Task: estimate the r²SCAN+rVV10 result for PdSr₃As₄ (space group Immm).
Answer: colour CIELAB (L*) 64, colour CIELAB (a*) 2, colour CIELAB (b*) -1 and colour CIELAB (C*) 2

Task: estimate the r2SCAN result for Co2Pd3 (space group R-3m).
Answer: colour CIELAB (L*) 87, colour CIELAB (a*) 1, colour CIELAB (b*) 5 and colour CIELAB (C*) 5

Task: estimate the r2SCAN result for ScHfAu2 (space group P4/mmm).
Answer: colour CIELAB (L*) 69, colour CIELAB (a*) 7, colour CIELAB (b*) 12 and colour CIELAB (C*) 14

Task: estimate the r2SCAN result for SnIn₂AuBa (space group I4mm).
Answer: colour CIELAB (L*) 81, colour CIELAB (a*) 4, colour CIELAB (b*) -2 and colour CIELAB (C*) 4

Task: estimate the r2SCAN result for Sr4In3Ga (space group Pmm2).
Answer: colour CIELAB (L*) 79, colour CIELAB (a*) 1, colour CIELAB (b*) 1 and colour CIELAB (C*) 2

Task: estimate the r2SCAN result for Sc3SnC (space group Pm-3m).
Answer: colour CIELAB (L*) 73, colour CIELAB (a*) 0.00, colour CIELAB (b*) 5 and colour CIELAB (C*) 5

Task: estimate the r2SCAN result for ordered Sc₃SiTe₁.₅Se₀.₅ (space group C2/m).
Answer: colour CIELAB (L*) 67, colour CIELAB (a*) 4, colour CIELAB (b*) 2 and colour CIELAB (C*) 4

Q: What does r²SCAN+rVV10 give for Hg3CdTe4 (space group P-43m)?
A: The colour CIELAB (L*) is 68, the colour CIELAB (a*) is 1, the colour CIELAB (b*) is 9 and the colour CIELAB (C*) is 9.

Task: estimate the r2SCAN result for In₆Y₅Ca (space group Immm).
Answer: colour CIELAB (L*) 82, colour CIELAB (a*) -1, colour CIELAB (b*) -3 and colour CIELAB (C*) 3

Q: What does r2SCAN give for Zn₄Mg₇Sr₃ (space group C2/m)?
A: The colour CIELAB (L*) is 88, the colour CIELAB (a*) is 2, the colour CIELAB (b*) is 5 and the colour CIELAB (C*) is 5.

Q: What does r2SCAN give for Ru₂NiNb (space group P4/mmm)?
A: The colour CIELAB (L*) is 85, the colour CIELAB (a*) is 0.00, the colour CIELAB (b*) is -1 and the colour CIELAB (C*) is 1.

Task: estimate the r2SCAN result for Pt₉TiZr₂ (space group P4/mmm).
Answer: colour CIELAB (L*) 82, colour CIELAB (a*) -1, colour CIELAB (b*) 0.00 and colour CIELAB (C*) 1

Q: What does r2SCAN give for Rh2Zn (space group C2/m)?
A: The colour CIELAB (L*) is 86, the colour CIELAB (a*) is 0.00, the colour CIELAB (b*) is 2 and the colour CIELAB (C*) is 2.

Q: What does r2SCAN give for InNiTh (space group P6̄2m)?
A: The colour CIELAB (L*) is 81, the colour CIELAB (a*) is 1, the colour CIELAB (b*) is 3 and the colour CIELAB (C*) is 3.

Q: What does r2SCAN give for Pd6Ga2Al (space group P42/mnm)?
A: The colour CIELAB (L*) is 79, the colour CIELAB (a*) is 2, the colour CIELAB (b*) is 5 and the colour CIELAB (C*) is 5.

Q: What does r²SCAN+rVV10 give for Y₆Ge₂AsTe₃ (space group C2/m)?
A: The colour CIELAB (L*) is 66, the colour CIELAB (a*) is 2, the colour CIELAB (b*) is 2 and the colour CIELAB (C*) is 3.